* NbTaN2 in P3m1, No. 156: GGA-PBE formation energy -0.78 eV atom⁻¹
* La4PdNiO8 in C2/m: GGA-PBE (remark: not the ground state) formation energy -2.47 eV atom⁻¹
* AuCr2 in I4/mmm, No. 139: optB88-vdW (remark: doubtful: it includes the strain energy of another functional's geometry) formation energy 0.30 eV atom⁻¹
* HgSn2N2 in P4mm, No. 99: PET-OMAD-S (machine-learned potential) formation energy 0.60 eV atom⁻¹
* Cu2SSe in P-6m2: GGA-PBEsol formation energy -0.15 eV atom⁻¹
* Mg4SnSiO8 in F-43m: MACE-MPA-0+D3(BJ) (machine-learned potential) formation energy -2.72 eV atom⁻¹
* NbTa2P3 in P-3m1, No. 164: rSCAN formation energy -0.56 eV atom⁻¹
* In4C2Ge in R3m, No. 160: MACE-MPA-0 (machine-learned potential) (remark: doubtful: it includes the strain energy of another functional's geometry) formation energy 0.82 eV atom⁻¹
* InPd6Au in P4/mmm: GGA-PBEsol formation energy -0.26 eV atom⁻¹
* SnTiN2 in R-3m: GGA-PBEsol formation energy -0.60 eV atom⁻¹
* Na6CSe in P-6m2, No. 187: PET-OMat-S (machine-learned potential) formation energy 0.12 eV atom⁻¹
* Cs2Se5 in P2_12_12_1, No. 19: r2SCAN meta-GGA (remark: doubtful: it includes the strain energy of another functional's geometry) formation energy -0.73 eV atom⁻¹
* Ge3Si3N8 in R3: PBE+D3 formation energy -0.54 eV atom⁻¹
* SnHfS4 in R-3m, No. 166: SevenNet-0 (machine-learned potential) formation energy -0.78 eV atom⁻¹
* Pb4FeRuTa2O12 in I4/mmm: GGA-PBEsol formation energy -1.75 eV atom⁻¹
* α-Ca2SiO4 in P-3m1, No. 164: r2SCAN meta-GGA formation energy -3.23 eV atom⁻¹; vs experimental value: Ca2SiO4 (β, P21/c): formation enthalpy = -551.5 kcal/mol (298 K)